{"formula": "ordered InAs0.25P0.75", "sg": "#215", "xc": "BSE on r2SCAN", "X-ray linear dichroism (XLD) at the phosphorus K edge [Mb]": 0.00, "BSE depth of the lowest-energy P K-edge XAS peak below the CBM [eV]": -1.5}
{"formula": "PF3·2HF", "sg": "#1", "xc": "BSE on r2SCAN", "X-ray linear dichroism (XLD) at the phosphorus K edge [Mb]": 1.89, "BSE depth of the lowest-energy P K-edge XAS peak below the CBM [eV]": 6.9}
{"formula": "PHF4 (tetrafluorophosphorane)", "sg": "#63", "xc": "BSE on r2SCAN", "X-ray linear dichroism (XLD) at the phosphorus K edge [Mb]": 1.59, "BSE depth of the lowest-energy P K-edge XAS peak below the CBM [eV]": 6.5}